Computed values

Task: estimate the DFT-HSE06 result for Cr_Al in Al7BN8 [Cm, no. 8] (an ordered alloy, on the 4b site with 4 N neighbours at a mean 1.90 Å).
Answer: distance between Cr and its nearest neighbor N in the +3 charge state 1.66 Å, off-center distance of the Cr dopant, charge state +3 0.12 Å, distance between Cr and its nearest neighbor N in the +2 charge state 1.72 Å, off-center distance of the Cr dopant, charge state +2 0.12 Å, distance between Cr and its nearest neighbor N in the +1 charge state 1.75 Å and off-center distance of the Cr dopant, charge state +1 0.12 Å